Computed values

Task: estimate the DFT (PBE) result for Li₂Pt₃SN₈ (space group R3̄m).
Answer: ΔHf 0.70 eV atom⁻¹